BLYP predicts that the (110) surface of WAl4 (I4/m) (13.9 Å film) has a N(E) within ~0.2 eV of EF of 0.575 states/eV per atom.
PBE+D3(BJ) gives a nanosheet of monoclinic TaSnSe₄ (C2/m) (1-layer-thick film) a N(E) within ~0.2 eV of EF of 0.280 states/eV per atom.